TiZn2GeO6 in R3
functional: HSE
highest zone-center phonon frequency of the computed cell: 787.1 cm^-1
mixing enthalpy with respect to R3c ZnTiO3 and R3c ZnGeO3: -4.101 meV/atom

Ag4Zn2SnGeS8 in P1
functional: HSE
highest zone-center phonon frequency of the computed cell: 383.9 cm^-1
mixing enthalpy with respect to Pc Ag2ZnSnS4 and Pc Ag2ZnGeS4: 2.263 meV/atom

BiMg2N3 in Cmc2_1
functional: r2SCAN+D3(BJ)
highest zone-center phonon frequency of the computed cell: 637.9 cm^-1

TiAsPO6F2 in P3m1
functional: r2SCAN+D3(BJ)
highest zone-center phonon frequency of the computed cell: 1117 cm^-1

Mg2Ni in C2/m
functional: SevenNet-l3i5 (machine-learned potential)
highest zone-center phonon frequency of the computed cell: 280.0 cm^-1

AuPSeS in P1
functional: r2SCAN+D3(BJ)
highest zone-center phonon frequency of the computed cell: 660.1 cm^-1
mixing enthalpy with respect to Cm AuPS2 and Cm AuPSe2: 3.567 meV/atom

La2C2N4ClF in Pm
functional: r²SCAN
highest zone-center phonon frequency of the computed cell: 2081 cm^-1

Nb2AlC in Cm
functional: PET-MAD-S 1.6 (machine-learned potential)
highest zone-center phonon frequency of the computed cell: 623.9 cm^-1

Cd2MgSeTe2 in P3m1
functional: r²SCAN
highest zone-center phonon frequency of the computed cell: 254.0 cm^-1

ThCr2Si2-type Ir2GdSi2, under biaxial strain of -2% in the (001) plane
functional: PET-OMat-S (machine-learned potential)
highest zone-center phonon frequency of the computed cell: 454.1 cm^-1
E(ε) − E(0): 16.43 meV/atom
half-trace of the in-plane stress tensor (compression negative): -7.974 GPa

RbScZnBr3Cl3 in P1
functional: r²SCAN
highest zone-center phonon frequency of the computed cell: 309.3 cm^-1
mixing enthalpy with respect to P312 RbScZnBr6 and P312 RbScZnCl6: -0.541 meV/atom

BeCu2GeSe3S in Cm
functional: r²SCAN
highest zone-center phonon frequency of the computed cell: 512.8 cm^-1
mixing enthalpy with respect to I-42m BeCu2GeS4 and I-42m BeCu2GeSe4: 4.059 meV/atom

PdRb2AsP in P2_1/m
functional: r²SCAN
highest zone-center phonon frequency of the computed cell: 405.7 cm^-1
mixing enthalpy with respect to Cmcm Rb2PdP2 and Cmcm Rb2PdAs2: 6.526 meV/atom

Fr2Na3ICl4 in Cm
functional: r²SCAN
remark: doubtful: this method may have relaxed the cell to another structure than the given one
highest zone-center phonon frequency of the computed cell: 235.8 cm^-1

ordered CsAgZn0.5Hg0.5Se2 in C222
functional: HSE
highest zone-center phonon frequency of the computed cell: 166.1 cm^-1

Ga3N2Sb in Cm
functional: r²SCAN
highest zone-center phonon frequency of the computed cell: 772.9 cm^-1

Rb2K2SeS in Pmn21
functional: HSE
highest zone-center phonon frequency of the computed cell: 185.4 cm^-1
mixing enthalpy with respect to Pnma RbKS and Pnma RbKSe: 3.151 meV/atom

ZnAg2SiSe2S2 in C2
functional: PET-MAD-S 1.6 (machine-learned potential)
highest zone-center phonon frequency of the computed cell: 462.3 cm^-1
mixing enthalpy with respect to I-4 Ag2ZnSiSe4 and I-4 Ag2ZnSiS4: 3.576 meV/atom

ordered Mg0.5Cd0.5Se in I4_1/amd
functional: HSE
highest zone-center phonon frequency of the computed cell: 214.3 cm^-1

Al3GaGeAs2Se in Cm
functional: r²SCAN
highest zone-center phonon frequency of the computed cell: 383.6 cm^-1
mixing enthalpy with respect to I-42m Ga4GeAs2Se and I-42m Al4GeAs2Se: 0.295 meV/atom

Cu8SeO3 in F-43m
functional: MACE-MPA-0+D3(BJ) (machine-learned potential)
highest zone-center phonon frequency of the computed cell: 702.7 cm^-1

ZnKCsO2 in I4mm
functional: r2SCAN+D3(BJ)
highest zone-center phonon frequency of the computed cell: 777.5 cm^-1

CuS in Fm-3m
functional: PET-MAD-S 1.6 (machine-learned potential)
highest zone-center phonon frequency of the computed cell: 297.4 cm^-1

Cs2SiAsP in Ima2
functional: PET-OMAD-S+D3(BJ) (machine-learned potential)
highest zone-center phonon frequency of the computed cell: 471.9 cm^-1
mixing enthalpy with respect to Ibam Cs2SiP2 and Ibam Cs2SiAs2: 1.122 meV/atom